With rev-vdW-DF2, we obtain for CH₂NH₂* → CHNH₂* + H* on Ru(10-15) a C-H distance in the transition state (breaking bond) of 1.59 Å, a magnitude of the transition state's imaginary frequency (rigid slab) of 856 cm-1, a net Bader charge on the adsorbate in the transition state of -0.16 e and a zero-point correction to the forward barrier of -0.15 eV.